Calculated properties

Crystal	Symmetry	Functional	Electrical resistivity of a square nanowire 8 nm wide at 300 K (r2SCAN) [μΩ cm]
ThMo2B6	Immm	DFT (r2SCAN)	39.4
LaThP2	P4/mmm	DFT (r2SCAN)	31.4
NaWO3	Im-3	DFT (r2SCAN)	16.2
Ti4AlGeC2	P-6m2	DFT (r2SCAN)	26.0
ThAg2	P6/mmm	DFT (r2SCAN)	27.7
YbPb2	Cmmm	DFT (r2SCAN)	28.1
Sr3Ge2C6H3	R3m	DFT (r2SCAN)	27.0
rock-salt SnSb	Fm-3m	DFT (r2SCAN)	17.0